First-principles data

GaSbSTe2, ultrathin sheet | LDA | mean NN distance: 2.716 Å | distance between the outermost atomic planes: 6.574 Å | a: 3.972 Å | average Ga-site bond length (6 nearest neighbors): 2.804 Å
rhombohedral RbYF4 [R-3m, No. 166], at the lattice parameters of KYF4 | PBEsol | mean NN distance: 2.274 Å | average Rb-site bond length (6 nearest neighbors): 2.655 Å
trigonal CoPtAl [P3m1, No. 156], at the lattice parameters of CoPtNi | PBEsol | mean NN distance: 2.464 Å | average Al-site bond length (12 nearest neighbors): 2.562 Å
rock-salt CaS [Fm-3m], +1.5% biaxial strain in the (001) plane, other dimensions held | PBE | mean NN distance: 2.854 Å | distance from calcium to the closest atom in its first coordination shell: 2.854 Å | distance from Ca to its farthest first-shell neighbor: 2.896 Å
trigonal Si6GeC5 [P31m, No. 157], +2% biaxial strain parallel to (0001), zero out-of-plane strain | PBE | mean NN distance: 1.972 Å | distance from germanium to the closest atom in its first coordination shell: 2.301 Å | distance from Ge to its farthest first-shell neighbor: 2.305 Å
tetragonal ordered Sn1.5Ge0.5C [I-4m2, No. 119], ε = +2% along [110], all other strain components zero | PBEsol | mean NN distance: 2.302 Å | distance from carbon to the closest atom in its first coordination shell: 2.243 Å | distance from C to its farthest first-shell neighbor: 2.265 Å
rhombohedral TiBO3 [R-3c, No. 167], at the lattice parameters of LuBO3 | PBEsol | mean NN distance: 1.574 Å | average Ti-site bond length (6 nearest neighbors): 2.213 Å
Bi2Sc2SeTe5, ultrathin sheet | PBEsol | mean NN distance: 2.908 Å | distance between the outermost atomic planes: 7.195 Å | a: 4.170 Å | lattice constant b: 7.206 Å | average Sc-site bond length (6 nearest neighbors): 2.887 Å
cubic GaAlO3 [Pm-3m, No. 221], at the lattice parameters of ScAlO3 | LDA | mean NN distance: 1.938 Å | average Ga-site bond length (12 nearest neighbors): 2.531 Å
HfSnSe2Te2, ultrathin sheet, biaxial strain ε∥ = +0.5% | PBEsol | mean NN distance: 2.729 Å | distance between the outermost atomic planes: 3.383 Å | distance from tellurium to the closest atom in its first coordination shell: 2.908 Å | distance from Te to its farthest first-shell neighbor: 2.953 Å
rhombohedral NaNCO [R3m, No. 160], ε = +2.4% along [0001], all other strain components zero | PBE | mean NN distance: 1.528 Å | distance from nitrogen to the closest atom in its first coordination shell: 1.195 Å | distance from N to its farthest first-shell neighbor: 1.195 Å
TeBr2 [P42/mnm], on the lattice of TeI2 | r2SCAN+D3(BJ) | mean NN distance: 2.807 Å | average Br-site bond length (2 nearest neighbors): 2.807 Å
tetragonal BaCaTi2O6 [P4/mmm, No. 123], at the lattice parameters of BaSrTi2O6 | PBE | mean NN distance: 2.156 Å | average Ca-site bond length (12 nearest neighbors): 2.798 Å
TiPdGe [P-62m], -3% uniaxial strain along [11-20], other dimensions held | PBEsol | mean NN distance: 2.506 Å | distance from palladium to the closest atom in its first coordination shell: 2.422 Å | distance from Pd to its farthest first-shell neighbor: 2.489 Å
InS, sheet | PBE | mean NN distance: 2.552 Å | distance between the outermost atomic planes: 3.122 Å | a: 3.963 Å | lattice constant b: 11.10 Å | average S-site bond length (3 nearest neighbors): 2.569 Å
tetragonal Ru2CoCuAl2 [P4/mmm, No. 123], at the lattice parameters of Ru2IrCuAl2 | PBE | mean NN distance: 2.581 Å | average Co-site bond length (8 nearest neighbors): 2.555 Å